Calculated properties

[LAK] Sn5Si3 in P3m1: average DOS within approximately ±0.2 eV of the Fermi level = 0.091 states/eV per atom
[optB88-vdW] NbWS2Se2 in P3m1, +3% biaxial strain parallel to (0001): average DOS within approximately ±0.2 eV of the Fermi level = 0.521 states/eV per atom
[vdW-DF-C09] ReRh in P4/mmm, +2% uniaxial strain along [110], other dimensions held: average DOS within approximately ±0.2 eV of the Fermi level = 0.975 states/eV per atom, mean magnitude of the group velocity on the Fermi surface = 5.000 10⁵ m/s, strain energy = 9.851 meV atom⁻¹, σ (uniaxial, tension positive) = 10.66 GPa
[LDA] Sn2GeC in P-4m2, under an applied pressure of 4 GPa: average DOS within approximately ±0.2 eV of the Fermi level = 0.117 states/eV per atom